First-principles data

Q: What does r2SCAN+rVV10 give for CoO₂ (space group I4/m, no. 87)?
A: The calculated band gap is 0.10 eV.

Task: estimate the DFT (r2SCAN) result for BaBe₄O₅ (space group Cmcm, no. 63).
Answer: G 100 GPa and modulus of elasticity in tension 243 GPa

Task: estimate the DFT (r2SCAN) result for LiGdW2B6 (space group Pm).
Answer: maximum magnetic moment on an individual atom 7.00 μ_B, magnetic polarization J 0.00 T, magnitude of the spin polarisation P at the Fermi energy 0.0 % and energy change from FM to the most stable non-FM ordering -1 meV per magnetic atom

Q: What does vdW-DF3-opt2 give for K₂O (space group R3̄m, no. 166)?
A: The calculated minimum vertical gap of the isolated monolayer minus its band gap is 0.22 eV, the monolayer ionization potential is 2.12 eV, the work function difference ΔΦ between the two faces of a free-standing layer is 0.00 eV, the calculated band gap increase from bulk to freestanding monolayer is -0.56 eV and the total magnetic moment per area of an isolated single layer is 0 μB per nm².